First-principles data

| formula | system | functional | remark | initial-state gallium 1s core-electron binding energy minus its mean value in the film without defects [eV] | initial-state Ga 1s core-level binding energy shift relative to the same atom in the defect-free structure [eV] |
|---|---|---|---|---|---|
| In-Ga-Zn oxide (amorphous, 2:3:1 metal atomic ratio) | Ga atom (bonded to 4 O; 3.90 Å from the defect) at interstitial H (charge -1; as a hydroxyl; nearest metals In at 2.6 Å, Ga at 2.8 Å, In at 2.9 Å, Ga at 3.0 Å and In at 3.1 Å) | DFT-r2SCAN | not checked against measurements; a learned potential made the glass; metals trap two of the electrons, and in HSE06 such forms are almost never as stable as charge +1; includes a lasting rearrangement of the glass; without the cell's charged background, about 0.2 eV higher per unit of positive charge; with the core hole its sign may differ | 0.12 | 0.09 |